First-principles data

According to VASP (PBEsol, Makov-Payne), threefold oxygen vacancy next to the dopant in Sn-doped HfO₂ at Δμ(O) = −4 eV has a depth of the first electron of 1.80 eV, an optical depth of the first electron of 3.15 eV, a correlation energy U of -0.512 eV and a binding energy of 0.393 eV.